r2SCAN meta-GGA gives AlZr3C2 MAX phase a magnetic moment per atom of 0.0 μB/atom.